Computed values

MoSb₂S (C2/m) was studied in r2SCAN meta-GGA, where its states at the Fermi level equals 0.15 per eV per atom.